Calculated properties

compound & space group & system & method & remark & result & lab value \\
\hline
clean alpha-Al₂O₃ (0001) & - & ordered monolayer of the thiol C8H18S (R-SH → RS* + H*, R = octyl, H* on a surface anion), 3.41 molecules per nm², 2 per cell & rev-vdW-DF2 & this kind of calculation missed its lab check; such tilts were far too large & mean tilt of the tails from the surface normal 53.5 degrees & - \\
4H-carborundum & P6₃mc & Mg interstitial, in the lowest form on its migration path & HSE & not checked against measurements & relaxation volume (charge +2, Fermi level at the valence band top) 10.0 Å³; relaxation volume (charge +2, Fermi level at the conduction band bottom) 10.8 Å³ & - \\
the reaction CH2CH2OH* → CH2CHOH* + H* on Ni(111) & - & - & RPBE//rev-vdW-DF2 & - & activation barrier from the adsorbed reactant 0.65 eV & - \\
amorphous Si₃N₄ with surface densities of 4.3 NH₂ and 4.3 NH per nm² & - & reaction C2H3O2* + H2 → AcOH + H* at a full inhibitor layer of acetic acid (bound by AcOH + NH2* → C2H3O2* + NH3; 4.3 per nm²), 1.16 nm² cell, gas at 10 Pa & transition-state theory on HSE06-D3(BJ)//r2SCAN+rVV10 & r2SCAN+rVV10 missed its lab check on layers' densities and losses; its edge-sharing tetrahedra may be unusually reactive; one patch of a glass that a learned potential made; the slab has a lower form & Arrhenius activation energy of the reaction from the adsorbed state (250 °C) 2.00 eV; log10 of the rate constant of the reaction from the adsorbed state in s⁻¹ (250 °C) -10.0; log10 of the reverse rate constant in s⁻¹ (250 °C) -3.4; Arrhenius activation energy of desorption of the gaseous product (250 °C) 0.61 eV; log10 of the rate constant of desorption of the gaseous product in s⁻¹ (250 °C) 10.8; log10 of the reaction probability per collision (250 °C) -22.6 & - \\
the aqueous equilibrium [In(C10H12N2O8)(H2O)2]⁻ ⇌ [In(C10H12N2O8)(OH)]²⁻ + H2O + H⁺ & - & ligand, in any protonation state: ethylenediaminetetraacetate & r2SCAN-D4/SMD//B3LYP-D4 with no outer waters and a literature proton hydration energy & the same calculation in ωB97M-V/SMD missed its lab check; the method's mean absolute error on like measurements is 4.0 log units & pKa at 25 °C 7.6 & - \\
bond-breaking step HCOOH* → COOH* + hydrogen adatom on molybdenum (110) with a preadsorbed CH₂CHCH₂ density of 2.7 nm⁻² & - & 1.12 nm² cell & rev-vdW-DF2 & this method missed its lab check on clean surfaces' barriers & activation barrier from the adsorbed reactant 0.18 eV; reverse activation barrier from the separately adsorbed products 0.95 eV; energy of the transition state less that on the clean surface, both relative to the gas 0.14 eV & - \\
reaction IrCl(CO)3(g) + 1/6 (CH3)2NNH2(g) → Ir(s) + 1/3 HCN(g) + 3 CO(g) + HCl(g) & - & - & rev-vdW-DF2 & this method missed its lab check, putting depositions too far uphill & electronic reaction energy 2.44 eV; reaction free energy with each gas at 1 bar (200 °C) 0.09 eV; reaction free energy with each gas at 1 bar (300 °C) -0.34 eV; reaction free energy with each gas at 1 bar (400 °C) -0.77 eV & - \\
amorphous indium gallium oxide with an atomic In:Ga ratio of 1:2 & - & Ga atom (bonded to 4 O at 1.80 to 1.86 Å), defect-free, quenched sample 1 & r2SCAN with semicore states & such values missed their lab check; a learned potential made the glass & quadrupole coupling C_Q of ⁷¹Ga 21.6 MHz & - \\
amorphous InGaZnO_x (In/Ga/Zn molar ratio 10/1/1) & - & O atom (bonded to 3 In; 3.82 Å from the defect) at an O vacancy holding two H (charge +2; as one H on metal and a hydroxyl; the missing O was bonded to 3 In and 1 Zn; nearest metals In at 1.9 Å, In at 2.3 Å, Zn at 2.6 Å, In at 2.8 Å and In at 3.4 Å) & HSE06 on r2SCAN geometries & such values missed their lab check; a learned potential made the glass; the sign means little, as η is near 1 & quadrupole coupling C_Q of ¹⁷O 4.65 MHz & - \\
gas-phase reaction Te(NMe2)2 + NH3 → Te(NH2)(NMe2) + HNMe2 & - & - & r2SCAN-D4//PBE0-D3(BJ) & not checked against measurements & reaction enthalpy at 298 K 10.3 kJ/mol & - \\
gas-phase electron-impact dissociative ionization e + MoF₃ → MoF₂⁺ + F + 2e & - & - & CCSD(T)//ωB97X-D3(BJ) & not checked against measurements & thermochemical threshold energy at 0 K 14.26 eV & - \\
cluster of 2 Au atoms on a single layer of 1T-HfS₂ & - & lowest form found, unreacted with the surface & HSE06+D3(BJ)//r2SCAN+rVV10 & the same calculation in r2SCAN+rVV10 missed its lab check; rests on an intact structure that is metastable against reacting with the surface; the program warned about an electronic state & binding energy per atom against isolated adatoms (positive if bound) 0.77 eV; energy to detach one atom as an isolated adatom 1.55 eV & - \\
β-phase Ga₂O₃ (C2/m) at a doping level of 3.2×10²¹ cm⁻³ (Ta substituting for 8.33% of the Ga atoms) & - & periodic array of neutral dopants, site beside 6 O, at the undoped r2SCAN lattice, no spin-orbit coupling & HSE06 on r2SCAN geometries & not checked against measurements; dopant states pin the Fermi level, so the carrier count is an estimate & mean energy of the minority-spin Ta d level in the conduction band (above the valence band edge) 7.08 eV; bottom of the minority-spin Ta d level in the conduction band (above the valence band edge) 6.56 eV; top of the minority-spin Ta d level in the conduction band (above the valence band edge) 7.46 eV; filling of the minority-spin Ta d level in the conduction band 0.0 %; share on Ta of the minority-spin Ta d level in the conduction band 64 % & - \\
bilayer of WSSe (S-W-Se from the bottom) on WSSe (Se-W-S from the bottom) sliding from AbA BaB to AbA CbC stacking & - & sites lettered from the bottom, anions in capitals & optB86b-vdW & not checked against measurements; sensitive to the choice of valence shells & interlayer binding energy (in AbA BaB stacking) 24.81 meV/Å²; sliding barrier (out of AbA BaB stacking) 19.51 meV per unit cell; sliding barrier per area (out of AbA BaB stacking) 2.157 meV/Å²; sliding barrier (out of AbA CbC stacking) 7.83 meV per unit cell; peak interlayer shear stress (out of AbA BaB stacking) 500 MPa & - \\
extra O atom at an interstitial site near the amorphous SiO₂/amorphous InGaZnO₄ interface & - & 3.2 Å into the amorphous InGaZnO4 from interface 2, bonded to 2 In + 1 O at charge +1, bonded to 3 In + 1 Zn at charge -2 & r²SCAN & one site in one model; shallow levels aren't counted; includes a wider rearrangement of the stack & stable charge with the Fermi level at the VBM of amorphous InGaZnO4 1 e; stable charge with the Fermi level at the CBM of amorphous InGaZnO4 -2 e & - \\
the gas-phase dissociative ionization e⁻ + Ru(CO)2(CNMe) → Ru(CO)2 + CNMe⁺ + 2 e⁻ & - & CNMe: methyl isocyanide & B2GP-PLYP-D3(BJ)//ωB97X-D3(BJ) & not checked against measurements & thermochemical threshold energy at 0 K 13.29 eV & - \\
amorphous InGaZnO_x (In/Ga/Zn molar ratio 4/2/3) & - & O atom (neighbours In at 2.18 Å (which has 5 O), In at 2.20 Å (6 O), In at 2.28 Å (4 O), In at 2.30 Å (6 O); 5.05 Å from the defect) at an O vacancy (charge +1; the missing O was bonded to 2 In and 2 Zn; nearest metals In at 2.0 Å, Zn at 2.2 Å, Zn at 2.6 Å, In at 3.2 Å and In at 3.5 Å) & HSE06 on r2SCAN geometries & a learned potential made the glass; it may ionize in a larger cell; this form is never the stable one in HSE06 & net s spin on the atom (in its PAW sphere) 0.011 electrons; net p spin on the atom (in its PAW sphere) 0.040 electrons & - \\
gaseous RuCp(SiH3)(CO)⁺ & - & doublet, cation of: carbonyl(cyclopentadienyl)(silyl)ruthenium & ωB97X-D3(BJ) & - & zero-point energy 3.267 eV & - \\
a-HfO₂-coated a-InGaZnO₄ & - & In atom (bonded to 4 O at 2.03 to 2.17 Å; 2.6 Å into the amorphous InGaZnO4 from the interface) in a stack & HSE & one small model of the interface & intrinsic-atomic-orbital (IAO) charge of In (ground state) 1.15 e & - \\
amorphous InGaZnO₄ with a low mass density of 5.53 g cm⁻³ & - & O atom (bonded to 1 Ga and 2 Zn at 1.83 to 1.90 Å), defect-free, quenched sample 4 & r2SCAN with semicore states & such values missed their lab check; a learned potential made the glass & quadrupole coupling C_Q of ¹⁷O 5.37 MHz & - \\
water-induced rupture of the Si–Si bond in the model SiGe cluster Si(GeH₃)(SiH₃)(OH)-SiH₃ in aqueous medium & - & 3 further explicit waters, in pure water, direct path with no adduct & LC-ωPBE-D3(BJ)/SMD//B3LYP-D4 & this method missed its lab check & Gibbs energy barrier at 25 °C (largest rise from the reactants or any minimum reached first) 122.9 kJ/mol; log10 of the Eyring rate per bond in s⁻¹ (25 °C, in pure water) -8.7 & - \\
c-elemental silicon & - & Nb at a substitutional site, in its lowest form at each charge & DD-r2SCAN & - & transition level above valence band (0/-1) 0.56 eV; pressure coefficient of the transition level's height above the valence band (0/-1) -2 meV/GPa; pressure coefficient of the transition level's depth below the conduction band (0/-1) -15 meV/GPa & Si (Fd-3m): defect level below the conduction band 0.28 eV (for Nb, acceptor, Nb implanted, junction space-charge techniques) \\
CaPd2P2 & I4/mmm & (101) top surface, current along [010], single crystal with fully diffuse surfaces & r2SCAN + a Boltzmann size-effect model & not checked against measurements; its bulk resistivity comes from a calculation that missed its lab check & thin-film resistivity at 295 K (5 nm thick) 47.7 μΩ cm; thin-film resistivity at 295 K (10 nm thick) 38.9 μΩ cm; thin-film resistivity at 295 K (20 nm thick) 34.6 μΩ cm & - \\
quartz (silicon dioxide) & P3₂21 & F–P defect pair (F_O–P_Si), charge +1, spin 1/2, about C1 symmetry, nucleus: O with 1 P at 1.54 Å and 1 Si at 1.69 Å, 1.54 Å from the atom with the most spin & r2SCAN on HSE06 geometries & this charge is never the stable one & quadrupole coupling eQVzz/h of ¹⁷O -6.59 MHz; net spin on the atom (in its Voronoi cell) 0.106 electrons & - \\
gas-phase dissociation GaEt2Cl⁻ → GaEtCl⁻ + C2H5 & - & - & ωB97M-V//ωB97X-D3(BJ) & not checked against measurements & dissociation energy at 0 K 1.52 eV & - \\
gas-phase ion-pair formation e⁻ + ZnCl(NMe2) → Zn(NMe2)⁺ + Cl⁻ + e⁻ & - & - & PBE0-D3(BJ)//ωB97X-D3(BJ) & not checked against measurements & thermochemical threshold energy at 0 K 8.15 eV & - \\
reaction TiCl* + H* → Ti* + HCl* on Si/Ti-terminated C54-TiSi2(131) (axes a < b < c) & - & - & r2SCAN+rVV10//rev-vdW-DF2 & the same calculation in rev-vdW-DF2 missed its lab check; freeing the products takes more than this barrier; no saddle, and the path may rise further; a reactant or product has no intact minimum & energy of the proposed path's top above the separately adsorbed reactants 2.14 eV & - \\
rutile SnO2 & P42/mnm & Ru on Sn's site & HSE & less sure for a partly filled d or f shell; the host's gap may be too narrow & transition level above valence band (+1/0) 1.34 eV; transition level below conduction band (+1/0) 1.52 eV & - \\
wurtzite gallium(III) nitride & - & Cd incorporated on the Ga sublattice & r²SCAN & - & distance from the Cd atom to its nearest neighbour, N (charge 0) 2.16 Å; displacement of the Cd atom from the lattice site (charge 0) 0.04 Å; distance from the Cd atom to its nearest neighbour, N (charge -1) 2.18 Å; displacement of the Cd atom from the lattice site (charge -1) 0.04 Å & - \\
one S dopant at a first-layer Ru lattice site of the Ru(101̄0) slab & - & - & rev-vdW-DF2 & metastable, as the impurity lies lower away from the site & height of S above the clean surface's top atoms -0.21 Å; displacement of S from the lattice site 0.21 Å; distance from S to the nearest Ru 2.47 Å; Bader charge of S -0.55 e; largest displacement of a host atom 0.12 Å & - \\
ZrAu₄ & Pnma & r2SCAN structure, axes b < a < c & r2SCAN with spin–orbit coupling + Boltzmann transport with a constant mean free path & not checked against measurements & transverse orbital magnetoresistance Δρ/ρ (averaged over three axes, with field times mean free path at 100 T nm) 2.6 %; transverse orbital magnetoresistance Δρ/ρ (averaged over three axes, with field times mean free path at 1000 T nm) 70 %; longitudinal orbital magnetoresistance Δρ/ρ (averaged over three axes, with field times mean free path at 100 T nm) 0.93 %; longitudinal orbital magnetoresistance Δρ/ρ (averaged over three axes, with field times mean free path at 1000 T nm) 14 % & - \\
Cl-covered Si(001)-2×1 & - & reaction PH3(g) + Cl* → PH2* + HCl(g) (exchange with a surface group; the two bonds swap partners) at a surface Ge atom next to Si, 2.36 nm² cell & rev-vdW-DF2//r2SCAN+rVV10 & not checked against measurements & adsorption energy before reaction (negative if bound) -0.13 eV; reaction energy (from the separated reactants to the separated products) 0.17 eV; reaction energy (from the separated reactants to the adsorbed products, before desorption) 0.46 eV & - \\